Calculations on a substrate-free HfO2 film 8 cation layers thick, cut parallel to the (101) plane of the non-polar Pbcn crystal (indexed in a 4.9 × 5.7 × 5.2 Å basis, double-sided H2O adsorption, 3 per side per 41 Å² cell) with r2SCAN+rVV10 (remark: this method missed its lab check; the bare film is only metastable) yield an adsorption energy per H2O relative to the bare film (negative if favorable) of -1.695 eV. Calculations on perovskite BaTiO3 with 4 Nd for Ba and 4 Al for Ti in 8 formula units (one quasi-random cell, stress-free) with LDA (remark: not checked against measurements) yield an E_form from 0.5 perovskite-type BaTiO3 and 0.5 perovskite-type NdAlO3 of 221.2 meV per formula unit. Calculations on gaseous InMe3(SMe2) (name: (dimethyl sulfide)trimethylindium) with binary-encounter-Bethe (BEB) theory on G0W0 levels//ωB97X-D3(BJ) (remark: not checked against measurements) yield a total electron ionization cross section at 10 eV of 0.554 Å², a total electron ionization cross section at 12 eV of 1.65 Å², a total electron ionization cross section at 15 eV of 4.45 Å², a total electron ionization cross section at 20 eV of 10.1 Å², a total electron ionization cross section at 30 eV of 18.1 Å² and a total electron ionization cross section at 50 eV of 24.3 Å². With r2SCAN+rVV10//rev-vdW-DF2, we obtain for Cu(CH3C(O)CHC(CH2)O)(acac) adsorbed on Al/Cu-terminated η2-CuAl(001) (axes b < c < a) (acac: acetylacetonate) (remark: the same calculation in rev-vdW-DF2 missed its lab check) an energy of formation from Cu(s), CH4(g), H2O(g) and H2(g) of 7.97 eV. With r2SCAN+rVV10, we obtain for the reaction HCl(g) → Cl(surface) + 1/2 H2(g) on In0.5Ga0.5As (110) surface, bare before adsorption, with 1.4 × 10¹⁴ Cl atoms/cm² adsorbed (cell area 1.46 nm²) (remark: this method missed its lab check on metals; a rebuilt layer, which a real surface needn't reach; the alloy is an ordered stand-in) a mean reaction energy between zero coverage and this coverage of -0.83 eV. Calculations on Mg on Al's site next to Mg on Al's site in wurtzite AlN (P63mc) (charge 0, spin 1, about Cs symmetry, nucleus: Mg with 4 N at 1.99 to 2.19 Å, part of the defect, 2.19 Å from the atom with the most spin) with r2SCAN on HSE06 geometries (remark: the isotropic part lacks core polarization) yield an isotropic HFCC of magnesium-25 of 3.11 MHz and an anisotropic ²⁵Mg hyperfine coupling constant b (A∥ = a + 2b) of -0.85 MHz. Calculations on an O atom (neighbours Ga at 1.87 Å (which has 4 O), Ga at 1.90 Å (3 O), Zn at 2.05 Å (4 O); 2.06 Å from the defect) at an O vacancy (charge 0; the missing O was bonded to 2 Ga and 1 Zn; nearest metals Ga at 1.4 Å, Zn at 1.9 Å, Ga at 2.0 Å, Ga at 3.3 Å and Ga at 3.4 Å) in amorphous gallium zinc oxide with an atomic Ga:Zn ratio of 1:1 with HSE06 ΔSCF on r2SCAN geometries (remark: not checked against measurements; a learned potential made the glass) yield an O 1s core-level binding energy shift relative to the O average in the defect-free film of -0.50 eV. Calculations on the reaction Si(CH3)3(OCH(CH2N(CH3)2)(CH3))* → Si(CH3)2(OCH(CH2N(CH3)2)(CH3))* + CH3* on Cu(111) with harmonic transition-state theory on optB88-vdW//rev-vdW-DF2 (remark: the same calculation in rev-vdW-DF2 missed its lab check on barriers) yield a log10 kf(200 °C) in s⁻¹ of -8.5, a log10 kf(300 °C) in s⁻¹ of -5.1, a log10 kf(400 °C) in s⁻¹ of -2.7, a log10 kb (s⁻¹ per site, unit coverages) at 300 °C of 0.0 and a log10 of the reactive sticking coefficient at 300 °C of -14.1. Calculations on diffusion of fluorine atoms along the Σ9 coincidence-site-lattice symmetric tilt boundary (221)[1-10] in fcc iridium with PBEsol (remark: the same calculation in r2SCAN missed its lab check) yield a [1-10] diffusion activation energy, migration plus any defect formation of 1.18 eV, a [11-4] diffusion activation energy, migration plus any defect formation of 3.47 eV, a change in diffusion activation energy from bulk to boundary (direction of lowest activation energy) of -2.09 eV and an activation energy in the easiest direction minus the bulk value, plus the segregation energy of -3.83 eV. Calculations on the ligand transfer F* + AlCl2(CH3) → Cl* + AlFCl(CH3), which hands Cl to a top Si atom (originally bonded to 3 N and 1 F) on (0001)-oriented β-Si3N4 with a mixed surface termination of F (6.0 per nm²) and NH (6.0 per nm²) (cell area 1.50 nm²) with rev-vdW-DF2//r2SCAN+rVV10 (remark: r2SCAN+rVV10 missed its lab check on barriers; a higher saddle may lie on the way; a lower path may exist) yield an intrinsic activation energy (relative to the adsorbed reactant) of 1.39 eV, a ΔETS (relative to the separated reactants) of 0.62 eV and an ETS − E_products(ads) of 1.09 eV. Calculations on an In atom (bonded to 6 O; 3.46 Å from the defect) at interstitial H (charge -1; as H on metal; nearest metals Zn at 1.6 Å, Zn at 1.7 Å, Zn at 2.0 Å, Zn at 2.6 Å and Zn at 3.4 Å) in amorphous indium zinc oxide with an atomic In:Zn ratio of 1:3 with r²SCAN (remark: such values missed their lab check, which had only other elements; a learned potential made the glass; usually not the lowest form at this charge; the sign means little, as η is near 1) yield a C_Q (e²qQ/h) of ¹¹⁵In of 230 MHz and a η (EFG) of 0.99. With r²SCAN, we obtain for Na substituting for Mo in molybdenum mononitride (Pnma) (remark: not checked against measurements; the perfect host can distort, which makes this less sure) a Na impurity formation energy, referenced to bulk Na and bulk Mo of 0.76 eV.